First-principles data

Compound; Space group; System; Method; Remark; Result
HfNiCuIn; F-43m; (1 1 1) surface, terminated by half a layer of In, with Ni beneath and, on the other side, terminated by half a layer of In, with Cu beneath; r²SCAN; -; "mean surface energy 1.87 J/m²; mean tensile surface stress averaged over directions 2.1 N/m"
Na2MgSi5O12 pyroxene; -; Na-site Tb, site 2f at 0.5 0.46 0.25, in the growth that favours it most; r²SCAN with HSE06 band edges; further charges may be stable; "formation energy with Fermi level at valence band top (charge +2) -6.76 eV; formation energy with Fermi level at valence band top (charge +1) -0.94 eV; formation energy with Fermi level at valence band top (charge 0) 4.68 eV"
M-Nb2O5; I4/mmm; (1 1 0) surface, terminated by 4 O, with 3 O beneath; r²SCAN; -; computed gap at face 1.99 eV
Heusler ScPd2Sn; Fm-3m; (100) surface, ending in 2 Pd over ScSn and, on the other side, ending in ScSn over 2 Pd; r²SCAN; -; "mean surface energy 1.43 J/m²; mean tensile surface stress averaged over directions 1.9 N/m"